DFT results

Within MACE-MPA-0 (machine-learned potential), Sc3InGa4O12 (C2/m) is found to have an incompressibility of 167 GPa.

Al6NiFe5 (Cmmm) was studied in GGA-PBEsol, where its incompressibility equals 188 GPa.